{"formula": "Mg3Sc3CuGe2", "sg": "P31m", "case": "Ga substituting for Ge, 1 in 6", "xc": "HSE", "remark": "doubtful: it includes the strain energy of another functional's geometry", "substitutional energy [eV]": 0.5}
{"formula": "ordered In₀.₂₅Ga₀.₇₅As₀.₆₂₅Sb₀.₃₇₅", "sg": "P3m1", "case": "Ge atom occupying a Sb lattice site (Ge_Sb) (next to 1 Ga and 3 In), 1 out of 9", "xc": "r²SCAN", "substitutional energy [eV]": 0.1}
{"formula": "La2PdCuGe2", "sg": "P-6m2", "case": "neutral Cu vacancy, 24-atom cell, from the pure elements", "xc": "rev-vdW-DF2", "remark": "doubtful: it includes the strain energy of another functional's geometry", "ΔEf [eV]": 1.0}
{"formula": "BaZrNb2O8", "sg": "P-3m1", "xc": "GGA-PBEsol", "calculated bandgap [eV]": 4.1}